Simulation summary

compound & symmetry & case & method & remark & result \\
\hline
orthorhombic Y-Rh-Pt compound Y$_{5}$Rh$_{2}$Pt$_{2}$ & Cmce & - & DFT (r2SCAN) & - & field gradient Vzz (Pt) -6.79 ×10²¹ V/m²; field gradient's asymmetry (Pt) 0.98 \\
hexagonal SiC (carborundum) & P6$_{3}$mc & - & DFT (r2SCAN) & - & largest n3r 5.13 pm/V \\
orthorhombic Mn-Au-Ga compound MnAu$_{3}$Ga & Cmcm & - & r²SCAN + spin-orbit coupling & - & magnetic anisotropy constant 0.12 MJ/m³; magnetic anisotropy energy 0.064 meV per magnetic atom \\
trigonal IrMgAsO$_{6}$ & P$\bar{3}$1c & - & hybrid DFT (HSE06) & - & calculated least direct gap 1.00 eV \\
tetragonal lanthanum iridium platinum arsenide (La$_{2}$IrPt$_{3}$As$_{4}$) & P$\bar{4}$m2 & - & DFT (r2SCAN) & - & field gradient Vzz (Ir) -19.3 ×10²¹ V/m²; field gradient's asymmetry (Ir) 0.00 \\
CuCdGaS3 & Cm & Ga on Cu's site & hybrid DFT (HSE06) & further charges may be stable & transition level above valence band (+2/0) 1.25 eV; transition level below conduction band (+2/0) 0.17 eV \\
rhombohedral manganese gallium carbide (Mn$_{6}$GaC) & R$\bar{3}$ & - & r²SCAN + spin-orbit coupling & - & magnetic anisotropy constant 0.31 MJ/m³; magnetic anisotropy energy 0.033 meV per magnetic atom \\
tetragonal La-Pt-Sn compound La$_{2}$Pt$_{2}$Sn & P4/mbm & - & DFT (r2SCAN) & - & field gradient Vzz (Pt) 33.7 ×10²¹ V/m²; field gradient's asymmetry (Pt) 0.25 \\